Simulation summary

r2SCAN gives tetragonal Sc3PdO (I4/mcm, #140) an occupation n_3d per Sc atom of 1.8, a barycentre of the filled part of the Sc 3d band referenced to the Fermi energy of -1.84 eV, an occupation n_4d per Pd atom of 9.2, a barycentre of the filled part of the Pd 4d band referenced to the Fermi energy of -3.35 eV, an occupation n_2p per O atom of 5.0 and a barycentre of the filled part of the O 2p band referenced to the Fermi energy of -6.72 eV.
r2SCAN gives monoclinic ordered Sc3SiSe0.5S1.5 (C2/m, #12) a DOS(EF) of 0.30 per eV per atom.
r2SCAN gives Sr2IrPd3As4 (P-4m2) an Ir local moment of 0.12 μ_B.
r2SCAN+rVV10 gives BaPtAuBi2 (P21/m) a small-sphere absorption in water over the 400–700 nm range of 18 μm²/μm³ and a small-sphere absorption in water over the 700–1350 nm range of 6.8 μm²/μm³.
r2SCAN gives orthorhombic YCu2In5 (Immm, #71) a bulk modulus of 73 GPa.
r2SCAN+U gives tetragonal ordered Ba0.2Sr0.8FeO3 (P4/mmm, #123) a bulk modulus of 161 GPa.
r2SCAN gives orthorhombic CoNi2P (Pnma, #62) an occupation n_3d per Co atom of 7.8, a barycentre of the filled part of the Co 3d band referenced to the Fermi energy of -2.41 eV, an occupation n_3d per Ni atom of 8.9, a barycentre of the filled part of the Ni 3d band referenced to the Fermi energy of -2.42 eV, an occupation n_3p per P atom of 3.9 and a barycentre of the filled part of the P 3p band referenced to the Fermi energy of -6.19 eV.
r2SCAN+rVV10 gives triclinic Mn(O2)F4 (P-1, #2) a DOS(EF) of 0.32 per eV per atom.
r2SCAN gives ScPt2In7 (I4/mmm) an ε2^inter(0.5 eV) of 63, an ε2^inter(0.75 eV) of 39, an ε2^inter(1 eV) of 35, an ε2^inter(1.25 eV) of 29, an ε2^inter(1.5 eV) of 28 and an ε2^inter(2 eV) of 27.
r2SCAN predicts that ScTi4Pt5 (P4/mmm) has a bulk modulus of 196 GPa.
r2SCAN gives monoclinic La2Ir2Ga3 (C2/m, #12) a bulk modulus of 107 GPa.
r2SCAN predicts that tetragonal TaV2Sn (P4/mmm, #123) has a Vzz at the Ta nucleus of -25.6 ×10²¹ V/m², an asymmetry parameter η of the Ta EFG tensor of 0.00, a modulus of the tantalum nuclear quadrupole coupling e²Qq/h of 1963 MHz, a highest NQR transition frequency for Ta of 421 MHz, a Vzz at the V nucleus of -6.07 ×10²¹ V/m² and an asymmetry parameter η of the V EFG tensor of 0.30.
r2SCAN+rVV10 gives monoclinic Hf3VS8 (C2/m, #12) a V/N of 21.9 Å3/atom.
r2SCAN gives tetragonal SrIn4Sn4 (P4_2/nmc, #137) an occupation n_5p per Sn atom of 2.4 and a barycentre of the filled part of the Sn 5p band referenced to the Fermi energy of -2.57 eV.
r2SCAN with spin–orbit coupling gives cubic ordered Ga0.875Al0.125P (F-43m, #216) a valence-band split-off energy of 0.079 eV, a VB spin splitting of 0.00 meV and a spin splitting ΔCB of 0.00 meV.
r2SCAN+rVV10 predicts that monoclinic SnP2O6 (P2_1/c, #14) has an occupation n_5s per Sn atom of 1.7, a centre of gravity of the occupied Sn 5s states with respect to the top of the valence band of -2.79 eV, an occupation n_5p per Sn atom of 1.0, a centre of gravity of the occupied Sn 5p states with respect to the top of the valence band of -3.62 eV, an occupation n_3p per P atom of 1.1 and a centre of gravity of the occupied P 3p states with respect to the top of the valence band of -6.73 eV.
r2SCAN gives L12 ErAl3 (remark: metallic, and in good metals electrons carry most of the heat) a B/G ratio of 1.18, a compressional wave velocity of 5.76 km/s, a shear sound velocity of 3.63 km/s, an average sound speed v_avg of 4.00 km/s, a Debye temperature (ΘD) of 449 K and a theoretical minimum κL of 1.0 W/m-K.
r2SCAN+U shifted to the HSE06 gap predicts that cubic Sr4MnTi3O12 (Im-3m, #229) has a static index of refraction (electronic only) of 2.26, an ε_inf of 5.12, an optical constant n at 589 nm of 2.36, an Abbe number of 16, a direct optical absorption onset E_onset at 1 μm⁻¹ of 3.50 eV and a computed absorption onset energy minus bandgap of 0.45 eV.
r2SCAN with spin–orbit coupling gives NaCaBiBr6 (P-31c) a VB spin splitting of 0.00 meV, a valence-band spin-splitting constant of 0.00 eV Å, a spin splitting ΔCB of 0.00 meV and a spin-splitting coefficient α for conduction electrons of 0.00 eV Å.
r2SCAN+rVV10 gives Tl3DySb2S6 (C2/m) an E_form of -0.83 eV atom⁻¹.
r2SCAN shifted to the HSE06 gap gives monoclinic ordered AuGaSe0.5S1.5 (C2, #5) a computed absorption onset energy minus bandgap of 0.46 eV, a direct optical absorption onset E_onset at 10 μm⁻¹ of 3.19 eV, a direct optical absorption coefficient α at λ = 589 nm of 0.00 per μm and an ideal solar cell efficiency for a 0.5 μm thick absorber with direct absorption only of 8.2 %.
r2SCAN+U predicts that triclinic Sr3LaMn2W2O12 (P1, #1) has a pressure derivative of the band gap of -15.5 meV/GPa, a computed volumetric deformation potential of the energy gap of 2.20 eV, a computed logarithmic volume derivative of the minimum direct bandgap of 2.10 eV, a fractional change in magnetic moment per fractional change in volume of 0.16 and a bulk modulus of elasticity of 142 GPa.
r2SCAN predicts that orthorhombic SrAgZn2Ge (Imm2, #44) has an average Sr Bader charge of 1.39 e, an average Ag Bader charge of -0.44 e, an average Zn Bader charge of -0.11 e and an average Ge Bader charge of -0.74 e.
r2SCAN predicts that monoclinic KLiYF5 (P2_1/c, #14) has an occupation n_3p per K atom of 6.0, a centre of gravity of the occupied K 3p states with respect to the top of the valence band of -9.12 eV, an occupation n_4d per Y atom of 1.0, a centre of gravity of the occupied Y 4d states with respect to the top of the valence band of -1.89 eV, an occupation n_2p per F atom of 5.7 and a centre of gravity of the occupied F 2p states with respect to the top of the valence band of -1.08 eV.
r2SCAN gives monoclinic RbSb(CO3)2 (C2/c, #15) an energy spacing of the two uppermost valence bands of 0.00 eV.
r2SCAN gives tetragonal LaY2Pd9 (P4/mmm, #123) a small-sphere absorption in water over the 400–700 nm range of 8.4 μm²/μm³ and a small-sphere absorption in water over the 700–1350 nm range of 6.2 μm²/μm³.
r2SCAN gives Zr4In2CP (P-3m1) a Vzz at the In nucleus of -25.4 ×10²¹ V/m², an asymmetry parameter η of the In EFG tensor of 0.00, a modulus of the indium nuclear quadrupole coupling e²Qq/h of 474 MHz, a highest NQR transition frequency for In of 79.0 MHz, a Vzz at the C nucleus of 0.06 ×10²¹ V/m² and an asymmetry parameter η of the C EFG tensor of 0.00.
HSE06 predicts that monoclinic C7H10CuF6NS2 (C2/c, #15) has a computed minimum direct band gap of 3.30 eV and a computed band gap including spin-orbit coupling of 3.28 eV.
r2SCAN predicts that cubic Ta3Zn2N (P4_132, #213) has a R(450 nm) of 50 %, a R(550 nm) of 55 %, a R(633 nm) of 55 % and a R(650 nm) of 55 %.
r2SCAN predicts that monoclinic SrTe3O8 (C2/c, #15) has an energy above the ground-state hull of 0.0 meV atom⁻¹, an E_coh of 4.15 eV atom⁻¹, a density of 5.71 g/cm3 and a spin-orbit-corrected formation energy per atom of -1.519 eV atom⁻¹.
r2SCAN predicts that rhombohedral La3GdZr4O14 (R-3m, #166) has an E_form of -3.79 eV atom⁻¹.
r2SCAN+U predicts that orthorhombic UMo2O8 (Pban, #50) has an electron effective mass of 4.20 mₑ.